Computed values

NaSc(BH4)4 (Cmcm) by r²SCAN => density ρ 0.99 g/cc
hexagonal ScPO4 (scandium phosphate) (P6422) by r²SCAN => density ρ 2.17 g/cc [observed: ScPO4 (pretulite, I41/amd): density 3.71 g/cm³ (calculated from X-ray cell)]
orthorhombic Ba3Sr3AuZn2 (Imm2) by r²SCAN => density ρ 4.67 g/cc
monoclinic LiCaCoF6 (C2/c) by r2SCAN+U (remark: elastically unstable) => density ρ 3.33 g/cc
ScHf2Co9 (R-3m) by r²SCAN => density ρ 9.79 g/cc
ScTi2InC (P4/mmm) by r²SCAN => density ρ 5.46 g/cc
Ag2TeSe (Cm) by r2SCAN+rVV10 => density ρ 6.63 g/cc
monoclinic FeNb2Se4 (C2/m) by r²SCAN => density ρ 6.69 g/cc
ZrVTe4 (P2/m) by r2SCAN+rVV10 => density ρ 6.41 g/cc
PdGe4 (P4/nbm) by r2SCAN+rVV10 => density ρ 7.31 g/cc
Sr3Sc2MoO9 (C2/m) by r²SCAN => density ρ 5.04 g/cc
tetragonal Ti2AlSi2 (P4/mbm) by r²SCAN => density ρ 4.01 g/cc
tetragonal AuHfF6 (I4/mmm) by r²SCAN => density ρ 5.24 g/cc
tetragonal ordered CaIn4.5Ga0.5 (P4/mmm) by r²SCAN => density ρ 6.46 g/cc, bulk modulus 42.3 GPa
tetragonal Ca2PtZn4Ge3 (P-4m2) by r²SCAN => density ρ 6.76 g/cc
MgCo4Zn8 (I4/mmm) by r²SCAN => density ρ 7.33 g/cc
tetragonal ZrVO4 (I41/a) by r2SCAN+U => density ρ 5.35 g/cc
monoclinic Ba2CaMoO6 (C2/m) by r²SCAN => density ρ 5.70 g/cc
tetragonal Ca2Pt3Ga4Si (P-4m2) by r²SCAN => density ρ 8.70 g/cc
LaIrAuSn2 (P21/m) by r²SCAN => density ρ 11 g/cc
orthorhombic UFe2B6 (Immm) by r²SCAN => density ρ 8.65 g/cc
orthorhombic La2Zn3Sn (Fmmm) by r²SCAN => density ρ 6.65 g/cc
cubic LuNi7O12 (Im-3) by r2SCAN+U => density ρ 7.00 g/cc
AlSe2 (C2/m) by r2SCAN+rVV10 (remark: elastically unstable) => density ρ 4.24 g/cc